Simulation summary

DFT-HSE06 run on orthorhombic Pca2_1 Hf0.5Zr0.5O2 with Y and Ti on 6.25% and 3.12% of the cation sites and compensating V_O on 1.56% of the O sites, σ = 0, Zr15Hf14Y2TiO63 SQS (one configuration), monodomain, direction 1 = longest axis, direction 3 = +P defined from the fluorite structure (remark: not checked against measurements) finished: 33 component of the piezoelectric stress tensor e = -1.56 C m⁻², 31 component of the piezoelectric stress tensor e = -2.65 C m⁻², 32 component of the piezoelectric stress tensor e = -1.88 C m⁻², 15 component of the piezoelectric stress tensor e = -0.33 C m⁻², 24 component of the piezoelectric stress tensor e = 0.57 C m⁻²
DFT (LDA) run on Hf0.25Zr0.75O2:Ge (Pca2₁, Ge on 3.12% of cation sites), σ = 0, Zr24Hf7GeO64 SQS (one configuration), monodomain, direction 1 = longest axis, direction 3 = +P defined from the fluorite structure (remark: not checked against measurements) finished: 33 component of the piezoelectric stress tensor e = -1.76 C m⁻², 31 component of the piezoelectric stress tensor e = -1.44 C m⁻², 32 component of the piezoelectric stress tensor e = -1.70 C m⁻², 15 component of the piezoelectric stress tensor e = -0.22 C m⁻², 24 component of the piezoelectric stress tensor e = 0.83 C m⁻²
DFT (LDA) run on O-deficient orthorhombic Pca2_1 Hf0.25Zr0.75O2 with uncompensated vacancies on 6.25% of the O sites, σ = 0, Zr24Hf8O60 SQS (one configuration), monodomain, direction 1 = longest axis, direction 3 = +P defined from the fluorite structure (remark: not checked against measurements) finished: 33 component of the piezoelectric stress tensor e = -2.34 C m⁻², 31 component of the piezoelectric stress tensor e = -1.04 C m⁻², 32 component of the piezoelectric stress tensor e = -1.60 C m⁻², 15 component of the piezoelectric stress tensor e = -0.17 C m⁻², 24 component of the piezoelectric stress tensor e = 0.69 C m⁻²
DFT (LDA) run on wurtzite Al0.67Sc0.33N with La on 8.33% of the cation sites, (0001) film at -2% biaxial strain, one quasi-random Al28Sc16La4N48 cell, single domain (remark: not checked against measurements) finished: 33 component of the piezoelectric stress tensor e = 2.21 C m⁻², 31 component of the piezoelectric stress tensor e = -0.69 C m⁻², 15 component of the piezoelectric stress tensor e = -0.65 C m⁻², clamped-film piezoelectric coefficient e31,f = -1.88 C m⁻²
r2SCAN+rVV10 run on Al/Ta co-substituted Pca2₁ Hf0.5Zr0.5O2 (Al on 3.12% of cation sites, Ta on 3.12% of cation sites), σ = 0, Hf15Zr15AlTaO64 SQS (one configuration), monodomain, direction 1 = longest axis, direction 3 = +P defined from the fluorite structure (remark: not checked against measurements) finished: 33 component of the piezoelectric stress tensor e = -1.61 C m⁻², 31 component of the piezoelectric stress tensor e = -2.03 C m⁻², 32 component of the piezoelectric stress tensor e = -1.77 C m⁻², 15 component of the piezoelectric stress tensor e = -0.33 C m⁻², 24 component of the piezoelectric stress tensor e = 0.69 C m⁻²
r2SCAN+rVV10 run on polar o-ZrO2 with 6.25% of the cations replaced by Ga and 1.56% of the O sites left vacant as compensation, (111) film with εxx = εyy = +3% in the film plane, one quasirandom Zr30Ga2O63 supercell, monodomain, index 1 for the long axis, index 3 for the polarization direction relative to fluorite (remark: not checked against measurements; the polar phase is strongly distorted) finished: 33 component of the piezoelectric stress tensor e = -1.24 C m⁻², 31 component of the piezoelectric stress tensor e = -1.86 C m⁻², 32 component of the piezoelectric stress tensor e = -1.45 C m⁻², 15 component of the piezoelectric stress tensor e = 0.03 C m⁻², 24 component of the piezoelectric stress tensor e = 0.85 C m⁻²
DFT-PBEsol run on polar o-Hf0.5Zr0.5O2 with 3.12% of the cations replaced by Ba and 1.56% of the O sites left vacant as compensation, (001) film with εxx = εyy = +2% in the film plane, one quasirandom Zr16Hf15BaO63 supercell, monodomain, index 1 for the long axis, index 3 for the polarization direction relative to fluorite (remark: not checked against measurements) finished: 33 component of the piezoelectric stress tensor e = -2.06 C m⁻², 31 component of the piezoelectric stress tensor e = -2.97 C m⁻², 32 component of the piezoelectric stress tensor e = -2.12 C m⁻², 15 component of the piezoelectric stress tensor e = -0.61 C m⁻², 24 component of the piezoelectric stress tensor e = 0.43 C m⁻²
DFT-PBEsol run on wurtzite AlN co-doped with Mg (16.7% of cation sites) and Zr (16.7% of cation sites), (0001) film, -3% biaxial strain, one Al32Mg8Zr8N48 SQS, single-domain (remark: not checked against measurements) finished: 33 component of the piezoelectric stress tensor e = 1.65 C m⁻², 31 component of the piezoelectric stress tensor e = -0.76 C m⁻², 15 component of the piezoelectric stress tensor e = -0.59 C m⁻², clamped-film piezoelectric coefficient e31,f = -1.46 C m⁻²
DFT-r2SCAN run on polar orthorhombic (Pca21) Hf0.5Zr0.5O2 with Sb on 6.25% of the cation sites and compensating vacancies on 1.56% of the O sites, stress-free, one quasi-random Hf15Zr15Sb2O63 cell, single domain, axis 1 the long one and 3 along the polarization as counted from fluorite (remark: not checked against measurements) finished: 33 component of the piezoelectric stress tensor e = -1.16 C m⁻², 31 component of the piezoelectric stress tensor e = -1.79 C m⁻², 32 component of the piezoelectric stress tensor e = -1.45 C m⁻², 15 component of the piezoelectric stress tensor e = -0.34 C m⁻², 24 component of the piezoelectric stress tensor e = 0.65 C m⁻²
DFT-r2SCAN run on wurtzite Al0.75Sc0.25N with Zr on 6.25% of the cation sites and compensating vacancies on 2.08% of the cation sites, (0001) film at +3% biaxial strain, one quasi-random Al32Sc12Zr3N48 cell, single domain (remark: not checked against measurements; functionals disagree widely) finished: 33 component of the piezoelectric stress tensor e = 3.73 C m⁻²
DFT-HSE06 run on wz-Al0.75Sc0.25N with a cation-site In concentration of 8.33%, σ = 0, monodomain, single SQS configuration, Al32Sc12In4N48 (remark: not checked against measurements) finished: 33 component of the piezoelectric stress tensor e = 2.07 C m⁻², 31 component of the piezoelectric stress tensor e = -0.67 C m⁻², 15 component of the piezoelectric stress tensor e = -0.29 C m⁻², clamped-film piezoelectric coefficient e31,f = -1.72 C m⁻²
DFT-r2SCAN run on wz-GaN with a cation-site B concentration of 12.5%, σ = 0, monodomain, single SQS configuration, Ga42B6N48 (remark: not checked against measurements; functionals disagree widely) finished: 33 component of the piezoelectric stress tensor e = 0.04 C m⁻²